With rev-vdW-DF2, we obtain for TiCl4 adsorbed on Al-terminated Al3Ti(110) precovered with 10.0 Cl per nm² (1.4 nm² cell) (remark: the surface itself rearranges; an adsorbed state may be short-lived; the layer has a lower arrangement that the search missed; may include a further rebuilding of the surface) a d_max(Ti-Cl) within the adsorbate of 2.19 Å.